DFT results

a-InGaZnO4 (low density, 5.53 g/cc), O atom (bonded to 4 In at 2.16 to 2.21 Å), no defects, quench #4 | r2SCAN with semicore states (remark: such values missed their lab check; a learned potential made the glass) | oxygen-17 quadrupolar coupling C_Q 2.47 MHz